When ordered Hf0.25Zr0.25Ti0.5O2 (space group Pmm2) (uniaxial [001] strain of +2.4%) is calculated with HSE06+D3(BJ)-ATM, the calculated band gap E_g is 3.69 eV.